Computed values

[DFT (r2SCAN)] amorphous Ga-Zn-O with Ga:Zn = 1:2, Zn atom (bonded to 4 O; 3.74 Å from the defect) at an O vacancy holding two H (charge +2; as one H on metal and a hydroxyl; the missing O was bonded to 1 Ga and 3 Zn; nearest metals Ga at 1.7 Å, Zn at 2.1 Å, Zn at 2.3 Å, Zn at 2.9 Å and Ga at 3.4 Å) (remark: not checked against measurements; a learned potential made the glass; without the cell's charged background, about 0.2 eV higher per unit of positive charge; with the core hole its sign may differ): Zn 1s BE shift (initial state only) vs. mean Zn BE of the defect-free film = 0.02 eV, Zn 1s BE shift (initial state only, same atom, defective minus pristine) = -0.02 eV